[rev-vdW-DF2] Ca₂Au₂PSb (space group No. 156), (112̄0) slab, 4.4 Å film: ionization energy = 3.75 eV
[HSE] Zn₈SeTe₇ (space group No. 156), point defect Li(Zn) (site 5 of 8), 1 in 24: theoretical widest gap near the Fermi level = 1.696 eV, theoretical gap between filled and empty levels = 0.000 eV
[WC] Zr₂TiGe₂ (space group No. 127): density of states within about 0.4 eV of the Fermi level = 0.851 states/eV per atom
[r²SCAN] SrPt4B (space group P6/mmm), neutral Pt vacancy (6-fold site), 36-atom cell, from the pure elements: formation energy = 0.72 eV